crystal; symmetry; case; functional; total EPC strength
VSi2; No. 22; spin-orbit: if heavy; linear response in r²SCAN; 0.33
fluorite-type PtGa2; Fm-3m; -; linear response in r²SCAN; 0.69
CuS; R-3m; spin-orbit: if heavy; linear response in r²SCAN; 0.58
Zr3Nb4Zn2; I4/mmm; spin-orbit: if heavy; linear response in r²SCAN; 0.92
Ti3B2N2; R-3m; -; linear response in r²SCAN; 0.49
Y2Mg3Ru; P4/mmm; spin-orbit: if heavy; linear response in r²SCAN; 0.23
ZrTi3N3; No. 12; -; linear response in r²SCAN; 0.46
TiNbC2; No. 166; -; linear response in PBEsol; 0.51